DD-PBE0 gives O interstitial in amorphous Ga-Zn-O (Ga:Zn = 5:1) (at a site where it rests at charge 0 as a peroxide ion, with O bonded to Ga at 1.90 Å, Ga at 2.23 Å, Zn at 2.36 Å, and O bonded to Ga at 1.96 Å, Ga at 2.08 Å, Fermi level at the conduction band minimum, against ½O2) (remark: a learned potential made the glass; not checked against measurements, and a related check on crystals missed; one site in one model) a defect formation energy, q = 0 of 1.22 eV and a defect formation energy, q = -2 of -3.53 eV. RPBE + transition-state theory with r²SCAN vibrations gives RhSi (#62) (no deviation from stoichiometry) (remark: the same calculation in r2SCAN missed its lab check on diffusion in compounds; a lower path may exist) an activation energy for net-transport (not tracer) diffusion of Si along the a axis at 300 °C of 3.53 eV, a lg D of Si parallel to a at 100 °C, mass-transport diffusivity rather than tracer diffusivity, D in cm² s⁻¹ of -48.2, a lg D of Si parallel to a at 300 °C, mass-transport diffusivity rather than tracer diffusivity, D in cm² s⁻¹ of -31.6 and a lg D of Si parallel to a at 400 °C, mass-transport diffusivity rather than tracer diffusivity, D in cm² s⁻¹ of -27.0. HSE06 predicts that a magnesium dopant on a barium site (MgBa) in tetragonal BaTiO3 (#99) (each chemical potential set to the energy per atom of the pure element) (remark: the perfect host is probably unstable at 0 K; not checked against measurements) has a formation energy (EF = Eg/2) of 2.08 eV, an equilibrium charge state for a mid-gap Fermi level of 0.00 e, a formation energy at the VBM for charge state +4 of -0.07 eV, a formation energy at the VBM for charge state +2 of 0.77 eV and a formation energy at the VBM for charge state 0 of 2.08 eV. transition-state theory on optB88-vdW//r²SCAN+rVV10 gives the reaction HfCp(NMe2)3 → C11H22HfN3* + H* (by C-H scission; HfCp(NMe2)3 = (cyclopentadienyl)tris(dimethylamido)hafnium) at a full inhibitor layer of trichloro(propyl)silane (bound by Si(nPr)Cl3 → SiC3H7* + 3 Cl*; 1.3 per nm²), less one molecule per cell, on clean W(110) (1.48 nm² supercell, gas pressure 10 Pa) (remark: not checked against measurements; an unconfirmed saddle; the inhibitors move aside, over an unknown barrier; with estimated vibrations) a common logarithm of the net per-site reaction rate in s⁻¹ at 150 °C, competition from other reactions ignored of 4.1, a common logarithm of the net per-site reaction rate in s⁻¹ at 250 °C, competition from other reactions ignored of 4.1 and a common logarithm of the net per-site reaction rate in s⁻¹ at 350 °C, competition from other reactions ignored of 4.0. ωB97M-V/SMD//B3LYP-D4 with no outer waters gives aqueous-phase [Cu(CH2N5)2]− (linear, singlet, ligand bound by 2 ring N; ligand, in any protonation state: 5-aminotetrazolate) an intrinsic atomic orbital partial charge on copper of 0.65 e, a mean intrinsic atomic orbital charge per 5-aminotetrazolate ligand of -0.83 e and a most positive IAO partial charge among the hydrogen atoms of 0.337 e. PBEsol on r²SCAN geometries gives tungsten in an interstitial position (W(i)) in CoSi2 (#225) (remark: not checked against measurements) a solution energy of W relative to bulk W of 0.71 eV. ωB97M-V//ωB97X-D3(BJ) gives the gas-phase dissociation AlCl(OSiMe3)⁺ (rearranged) → AlCl⁺ + OSiMe3 (remark: not checked against measurements) a dissociation energy at 0 K of 6.14 eV. DD-PBE0 on HSE06 geometries gives a copper dopant on a silicon site (CuSi) in 4H-SiC (4H polytype, charge -2, spin 1/2, on the hexagonal site of Si, about Cs symmetry, nucleus: Si with 4 C at 1.81 to 1.91 Å, 3.06 Å from the atom with the most spin, mean of 2 alike) (remark: the isotropic part lacks core polarization) a Si-29 contact hyperfine constant of -10.3 MHz and an axial component b of the ²⁹Si hyperfine tensor (A∥ = a + 2b) of -0.79 MHz. PBEsol + Landauer transport predicts that the fcc Cu(001)/O/fcc Cu(001) junction with 15.6 O atoms per nm² (bottom layer named first, in-plane close-packed directions parallel) (remark: the same calculation in r2SCAN missed its lab check on sharp joins of pure metals; an idealized interface; its magnetic state is unsure; a lower structure may exist) has an area-normalized resistance of 3.22 fΩ m², an average electron reflection coefficient of 78.2 % and a Landauer conductance per unit area of 0.2431 ×10¹⁵ S/m². r²SCAN+rVV10 gives BH3 on an initially clean (010) face of NiSi, orthorhombic Pnma cell, shortest axis b (intact molecule, surface coverage 0.89 nm^-2) (remark: not checked against measurements; the thin slab distorts; counts from the monomer, though the vapour can be largely dimers; the surface is metastable, as it has a lower form) a binding energy to the surface (negative if bound) of -2.05 eV. RPBE//rev-vdW-DF2 predicts that the reaction H2* → 2 H* on Ru(0001) precovered with 1.3 chd per nm² (1.59 nm² cell, chd: 1,3-cyclohexadiene) (remark: the search may have missed a lower arrangement of the layer; the clean surface's cell may differ in width) has a transition-state energy relative to that on the clean surface, both referenced to the gas phase of 0.12 eV. transition-state theory on optB88-vdW//r²SCAN+rVV10 predicts that the reaction BuSH → SH* + C4H9* (BuSH = butanethiol) on bare TiN(100) surface (1.16 nm² supercell, gas pressure 10 Pa) (remark: r2SCAN+rVV10 missed its lab check on sticking probabilities; with estimated vibrations) has a log10(k/s⁻¹) from the adsorbed state at 250 °C of 4.6. HSE06 gives Pca2₁ HfO2 with 3.12% Pb on cation sites, compensated by vacancies on 1.56% of O sites (cell and ions relaxed to zero stress, single Hf31PbO63 SQS cell) (remark: not checked against measurements) a calculated band gap (counting any defect levels) of 4.32 eV. transition-state theory on rev-vdW-DF2//r²SCAN+rVV10 gives Si3H8 adsorbed on methylated amorphous SiO2 with 2.8 Si-CH3/nm² and 1.4 OH/nm² (model of SiOCH) (1.45 nm² supercell, gas pressure 10 Pa) (remark: not checked against measurements; one patch of a glass that a learned potential made; the slab may have a lower form) a log10(θ) at adsorption-desorption equilibrium for the intact molecule, 250 °C, reactions ignored of -8.7. RPBE predicts that Ni-site Co at the [1-10] symmetric tilt Σ3 (111) grain boundary in CsCl-type NiAl (solute concentration at the boundary of 1 atom/0.57 nm²) (remark: not checked against measurements) has a Rice-Wang strengthening energy per solute atom (positive = strengthening, negative = embrittling), solute in its most stable site on either fracture surface of -0.03 eV. r²SCAN+rVV10 gives Pca2₁ Hf0.5Zr0.5O2 with 6.25% Sc on cation sites, compensated by vacancies on 1.56% of O sites ((001)-oriented film at -2% epitaxial strain, biaxial, one Hf15Zr15Sc2O63 special quasirandom structure, uniform switching through the Pbcm phase, oxygen ions passing through the cation planes) a volume per cation site (TS) of 32.44 Å³ and a calculated band gap (at the transition state) of 3.66 eV. r²SCAN + transition-state theory with r²SCAN vibrations gives the scandium adatom on the aluminum/scandium-terminated (211) face of L1_2-ordered Al3Sc (unreconstructed surface, lowest-energy termination) (remark: this method missed its lab check on pure metals' adatoms; a lower path may exist; uses lower magnetic states in which it wasn't relaxed) a log10[Dd (cm²/s)] across [01-1] at T = 300 °C of -13.7, a base-10 logarithm of the surface mass-transport coefficient δD in cm³ s⁻¹ across [01-1] at 100 °C, stoichiometric material of -47.1, a base-10 logarithm of the surface mass-transport coefficient δD in cm³ s⁻¹ across [01-1] at 300 °C, stoichiometric material of -33.6 and a base-10 logarithm of the surface mass-transport coefficient δD in cm³ s⁻¹ across [01-1] at 400 °C, stoichiometric material of -29.8. r²SCAN ΔSCF on r²SCAN+rVV10 geometries gives a surface Mo atom (bonded to O and 10 Mo, and to O and C of the adsorbate; 1.2 Å below the adsorbate-free surface's top heavy atom; one of 2 alike) beside intact adsorbed CoCp(CO)2 on half-monolayer (2×1) phase of O in triply coordinated sites on Mo(110) (adsorbed at a surface density of 0.89 × 10¹⁴ per cm²) (remark: its lab check passed, but had no case like this) a BE(Mo 3d5/2) relative to the Fermi edge with single-line experimental calibration of 228.19 eV, a molybdenum 3d5/2 core-electron binding energy shift (ΔCEBE) from the same level in the substrate of 0.29 eV, a Mo 3d5/2 BE shift from the substrate line (initial-state part only) of 0.38 eV and a final-state term of ΔEB(Mo 3d5/2) relative to the substrate peak of -0.09 eV. r2SCAN predicts that an O atom (bonded to 3 Ga; 2.92 Å from the defect) at an O vacancy (charge 0; the missing O was bonded to 2 Ga and 1 Zn; nearest metals Ga at 2.3 Å, Zn at 2.7 Å, Ga at 3.1 Å, Ga at 3.2 Å and Zn at 3.5 Å) in amorphous InGaZnO4 (remark: such values missed their lab check; a learned potential made the glass; includes a lasting rearrangement of the glass) has a ¹⁷O quadrupolar coupling constant C_Q of 5.28 MHz and an electric-field-gradient (EFG) asymmetry η of 0.38. r2SCAN gives an O atom (bonded to 1 In and 3 Zn; to 2 In and 2 Zn without the defect; 3.30 Å from the defect) at an O vacancy holding one H (charge -1; as H on metal; the missing O was bonded to 2 In, 1 Ga and 1 Zn; nearest metals In at 1.8 Å, In at 1.9 Å, In at 2.7 Å, In at 3.3 Å and Ga at 3.6 Å) in amorphous In-Ga-Zn-O (In:Ga:Zn = 5:1:3) (remark: such values missed their lab check; a learned potential made the glass; it may ionize in a larger cell; metals trap two of the electrons, and in HSE06 such forms are almost never as stable as charge +1) a ¹⁷O quadrupolar coupling constant C_Q of -2.17 MHz and an electric-field-gradient (EFG) asymmetry η of 0.25. r2SCAN predicts that host In-O bond close to the interface of an amorphous Al2O3 film on amorphous InGaZn4O7 (2.0 Å into the amorphous InGaZn4O7 from interface 2, total charge 0, reaction: In-O + H2O → In-OH + H-O) (remark: one path at one site in one model; not checked against measurements) has a ΔE_rxn of 0.17 eV. r²SCAN with HSE06 band edges gives Na on Al's site in CuAu-ordered GaAlAs2 (P-4m2) (an ordered alloy) (remark: a further charge may be stable) a highest stable charge q of 0.00 e and a lowest charge state that is stable of -2 e. rev-vdW-DF2 gives solid C4H11ClGe (SMILES [CH3][Ge]([CH3])([CH3])[CH2]Cl) (molecular crystal, space group Pna21, 4 formula units per primitive cell, hypothetical packing copied from the Si analogue) (remark: this method missed its lab check on differences between like compounds; melting and decomposition are ignored; this functional's sublimation energies depend on the pseudopotentials) a common logarithm of the equilibrium vapor pressure in Pa at -100 °C of -2.2, a common logarithm of the equilibrium vapor pressure in Pa at -50 °C of 1.6, a common logarithm of the equilibrium vapor pressure in Pa at 0 °C of 4.0, a common logarithm of the equilibrium vapor pressure in Pa at 25 °C of 4.9 and a solid–vapour equilibrium temperature at 1 Torr of 232 K. HSE06 on r²SCAN geometries predicts that SnO2 (P42/mnm) with Sb on 4.17% of the Sn sites (1.1×10²¹ cm⁻³) (periodic array of neutral dopants, at the undoped r2SCAN lattice, no spin-orbit coupling) (remark: not checked against measurements) has a free-electron density normalized to the dopant density (n/N_dop) of 1 and a calculated undoped host band gap of 2.828 eV. PBE0-D3(BJ)//ωB97X-D3(BJ) predicts that the vapor-phase elimination of atomic Cl from C2F3Cl to give C2F3 (parent molecule: chlorotrifluoroethylene) (remark: not checked against measurements) has a bond dissociation energy D_0 of 4.14 eV. transition-state theory on HSE06-D3(BJ)//r²SCAN+rVV10 predicts that the reaction [C5H7O2]* + Mo(C6H6)2 → [C5H7O2]Mo(C6H6)* + C6H6 at a full inhibitor layer of acetylacetone (enol) (bound by Hacac + OH* → C5H7O2* + H2O; 3.6 per nm²), less one molecule per cell, on amorphous Al2O3 surface bearing 7.2 OH groups per nm² (1.11 nm² supercell, gas pressure 10 Pa) (remark: not checked against measurements; one patch of a glass that a learned potential made; the slab has a lower form; with estimated vibrations) has an Arrhenius activation energy for product desorption into the gas phase at 250 °C of 0.36 eV and a 250 °C desorption rate constant of the gaseous product, as log10(k/s⁻¹) of 12.0. LDA predicts that perovskite LaAlO3 ((001) film at -1% biaxial strain, space group I4/mcm, pseudocubic axes a ≤ b) (remark: the same calculation in PBEsol on the r2SCAN+rVV10 structure missed its lab check) has an ion-clamped dielectric constant in the a direction of 4.71, an ε^∞_bb of 4.71 and an ε∞ along c of 4.85. transition-state theory on CCSD(T)//PBE0-D3(BJ) predicts that the gas-phase reaction InH2(vinyl) → InH + C2H4 (remark: not checked against measurements) has a lg(k∞/s⁻¹) at T = 200 °C of -10.9, a lg(k∞/s⁻¹) at T = 300 °C of -6.6 and a lg(k∞/s⁻¹) at T = 400 °C of -3.7. CCSD(T)//ωB97X-D3(BJ) predicts that electron-induced heterolytic cleavage of gas-phase Rh(OH) into the Rh cation and the OH anion (remark: not checked against measurements; an atom's spin-orbit lowering may be too small) has a 0 K thermochemical limit for the reaction of 8.68 eV. HSE06 ΔSCF on r²SCAN geometries predicts that an O atom (of a hydroxyl; neighbours In at 2.19 Å (which has 5 O), In at 2.25 Å (5 O), In at 2.54 Å (6 O); H at 0.978 Å; 0.98 Å from the defect) at interstitial H (charge +1; as a hydroxyl; nearest metals In at 2.6 Å, In at 2.6 Å, In at 2.6 Å, In at 3.1 Å and In at 3.5 Å) in In2O3 (amorphous) (remark: a learned potential made the glass; without the cell's charged background, about 0.2 eV higher per unit of positive charge) has an O 1s BE shift vs. mean O BE of the defect-free film of 1.80 eV. r2SCAN predicts that substitutional arsenic adjacent to a single vacancy (AsC–VC) in cubic diamond (C) (minimum-energy configuration at every charge state) has a lowest of the three principal elastic dipole components, charge -1, Fermi level pinned to the VBM (positive = lattice dilation) of -19.8 eV, an intermediate principal value of the elastic dipole tensor (positive = expansive) for charge state -1, Fermi level at the VBM of 31.5 eV and a maximum eigenvalue of the elastic dipole tensor Pij for q = -1 and EF = E_VBM (positive = expansive) of 31.5 eV. r²SCAN on r²SCAN+rVV10 geometries predicts that the reaction Si-O + HCl → Si-Cl + H-O of one molecule with one Si-O bond in organosilicate glass (SiCOH) with one methyl group to each Si (modelled as Si22C22O33H66) (at one 1.63 Å bond picked as typical, with the attacked Si bonded to 3 O and 1 C, and the leaving O to 2 Si at an angle of 133° to the bond) (remark: not checked against measurements; the glass is a bond-switching model) has a pre-reactive complex energy relative to the separated reactants (free molecule and empty glass) of 0.21 eV.